Calculated properties

* cubic In2O3, oxygen interstitial adjacent to substitutional tin on the indium site, charge +1, on the In site with 6 O at 2.13 to 2.23 Å: r2SCAN meta-GGA Bader charge of In (one atom 3.2 Å from the defect's centre) 1.98 e, Bader charge of In (one atom 3.3 Å from the defect's centre) 1.94 e, Bader charge of In (one atom 3.4 Å from the defect's centre) 1.94 e, Bader charge of O (one atom 3.4 Å from the defect's centre) -1.27 e, Bader charge of In (one atom 3.5 Å from the defect's centre) 1.94 e, Bader charge of O (mean over 2 atoms 3.7 Å from the defect's centre) -1.28 e